First-principles data

Task: estimate the r²SCAN result for Mn₄Zn₂CN (P3̄m1).
Answer: Mn-3d N(EF) per eV per Mn atom 0.77, Zn-3d N(EF) per eV per Zn atom 0.015, C-2p N(EF) per eV per C atom 0.19 and N-2p N(EF) per eV per N atom 0.086

Q: What does r²SCAN give for Ca₄Pd₃Au (Pmm2)?
A: The NN Pd–Pd separation is 2.77 Å, the NN Pd–Au separation is 2.79 Å and the NN Ca–Pd separation is 3.00 Å.

Task: estimate the r²SCAN+U+rVV10 result for CsK₂FeCl₅ (I4/mcm).
Answer: energy above the convex hull 21 meV atom⁻¹ and density 2.85 g/cm³

Q: What does r²SCAN give for CuTiTeO₆ (C2/c)?
A: The elastic constant C11 is 277 GPa, the elastic constant C12 is 121 GPa, the elastic constant C13 is 49.3 GPa, the elastic constant C22 is 180 GPa, the elastic constant C23 is 9.3 GPa and the elastic constant C33 is 122 GPa.

Task: estimate the r²SCAN result for LaNi₂Ga (R3̄m).
Answer: formation energy per atom -0.51 eV/atom

Task: estimate the r²SCAN result for Ce₄US₅ (I4/m).
Answer: formation energy per atom -2.22 eV/atom

Task: estimate the r²SCAN result for Ba2Cu4GeSb3 (P-4m2).
Answer: NN Cu–Ge separation 2.64 Å, NN Cu–Sb separation 2.64 Å and NN Ba–Sb separation 3.49 Å

Task: estimate the r²SCAN result for LaPd₂In₂ (I4/mmm).
Answer: interband contribution to ε2 at 3 eV 9.1 and interband contribution to ε2 at 5 eV 5.5

Task: estimate the r²SCAN+rVV10 result for Mg7Bi5 (C2/m).
Answer: absorption cross section per unit volume of a small sphere in water from 400 to 700 nm 7.3 μm²/μm³ and absorption cross section per unit volume of a small sphere in water from 700 to 1350 nm 5.9 μm²/μm³

Task: estimate the r²SCAN+SOC result for ordered Mg₀.₇₅Zn₀.₂₅O (P4̄3m).
Answer: ΔSO 0.001 eV, valence-band spin splitting Δv 0.00 meV and spin-orbit-induced spin splitting in the conduction band 0.00 meV

Task: estimate the r²SCAN result for Sc₂Ga₃Si₂ (C2/m) (remark: metallic, and in good metals electrons carry most of the heat).
Answer: ratio of bulk to shear moduli (K/G) 1.45, P-wave velocity VP 5.99 km/s, transverse acoustic velocity 3.59 km/s, mean acoustic wave velocity 3.97 km/s, θD 460 K and κL,min 1.1 W/mK

Task: estimate the r²SCAN+rVV10 shifted to the HSE06 gap result for (H₃O)₂UF₆ (C2/m).
Answer: real part of the refractive index at 589 nm with the electric field 29° off the a axis 1.42, refractive index nb at 589 nm 1.45 and refractive index (589 nm, 46° from c) 1.48